Crystal  Symmetry  System  Theory  Remark  Quadrupole coupling eQVzz/h of ¹⁴N [MHz]  Net spin on the atom (in its Voronoi cell) [electrons]
wurtzite AlN  P63mc  Ge on Al's site next to Zr on Al's site, charge +1, spin 1/2, about Cs symmetry, nucleus: N with 1 Ge at 1.85 Å, 2 Al at 1.91 Å and 1 Zr at 2.24 Å, 2.24 Å from the atom with the most spin  r²SCAN on HSE06 geometries  this charge is never the stable one  2.01  0.051